formula	symmetry	system	method	remark	A_iso(²⁹Si) [MHz]	²⁹Si anisotropic hyperfine parameter b (with A∥ = a + 2b) [MHz]
4H-SiC	-	silver substitutional on silicon (Ag_Si), 4H polytype, charge 0, spin 3/2, on the hexagonal site of Si, about C3v symmetry, nucleus: Si with 4 C at 1.84 to 1.89 Å, 3.11 Å from the atom with the most spin, mean of 6 alike	r2SCAN on HSE06 geometries	the isotropic part lacks core polarization	5.42	-0.27
diamond cubic Si	Fd-3m	Se on Si's site next to Se on Si's site, charge +1, spin 1/2, about D3d symmetry, nucleus: Si with 4 Si at 2.35 to 2.37 Å, 2.35 Å from the atom with the most spin, mean of 12 alike	HSE06 hybrid DFT	probably depends on the cell's size; sensitive to the k-mesh; the isotropic part lacks core polarization	3.50	-0.31